DFT results

DFT-PBEsol run on monoclinic AlAsGa3In2Sb5 (Cm) finished: ΔH_mix relative to In2Ga3AlAs6 (Cm) and In2Ga3AlSb6 (Cm) = 14.27 meV per atom